Compound; Symmetry; System; Method; SOC-included HSE06 gap of the input bands [eV]
CuCdAuSiTe4; I-4, #82; temperature: 600, bands: hse06, carriers: electrons, doping: 19; r²SCAN's bands fitted to HSE06's (with spin-orbit coupling); 0.88
Zn2Sn2AsP3; C2, #5; -; r²SCAN's bands fitted to HSE06's (with spin-orbit coupling); 1.37
Mg2Cd2Te3Se; C2; -; r²SCAN's bands fitted to HSE06's (with spin-orbit coupling); 2.10
Sc2Se3; Fddd, #70; temperature: 900, bands: hse06, carriers: electrons, doping: 19; r²SCAN's bands fitted to HSE06's (with spin-orbit coupling); 1.30
ZnBiSb; P41212; temperature: 600, bands: hse06, carriers: electrons, doping: 19; r²SCAN's bands fitted to HSE06's (with spin-orbit coupling); 0.89
Cs4CdGa12Sb6P4; Cm; -; r²SCAN's bands fitted to HSE06's (with spin-orbit coupling); 0.85
KTlIn2Te4; I422; temperature: 600, bands: hse06, carriers: electrons, doping: 19; r²SCAN's bands fitted to HSE06's (with spin-orbit coupling); 1.61
BaSe2; C222_1, #20; temperature: 600, bands: hse06, carriers: electrons, doping: 19; r²SCAN's bands fitted to HSE06's (with spin-orbit coupling); 1.57
rutile-type SiO2; -; temperature: 300, bands: hse06, carriers: electrons, doping: 19; r²SCAN's bands fitted to HSE06's (with spin-orbit coupling); 7.66
MgTe8; C2, #5; temperature: 600, bands: hse06, carriers: holes, doping: 19; r²SCAN's bands fitted to HSE06's (with spin-orbit coupling); 0.85
TlIn3S3; Pnnm; temperature: 600, bands: hse06, carriers: electrons, doping: 19; r²SCAN's bands fitted to HSE06's (with spin-orbit coupling); 1.42
Ca4SbBr5; Cmmm, #65; temperature: 300, bands: hse06, carriers: holes, doping: 19; r²SCAN's bands fitted to HSE06's (with spin-orbit coupling); 2.37
BaZrTe3; Pnma; temperature: 600, bands: hse06, carriers: electrons, doping: 19; r²SCAN's bands fitted to HSE06's (with spin-orbit coupling); 0.27
Au2InGaTe4; I222, #23; temperature: 600, bands: hse06, carriers: holes, doping: 19; r²SCAN's bands fitted to HSE06's (with spin-orbit coupling); 1.15
AuSbTe; C2/c, #15; temperature: 600, bands: hse06, carriers: electrons, doping: 19; r²SCAN's bands fitted to HSE06's (with spin-orbit coupling); 0.40
AgCu2Sc3Se6; P31m; temperature: 900, bands: hse06, carriers: electrons, doping: 19; r²SCAN's bands fitted to HSE06's (with spin-orbit coupling); 1.64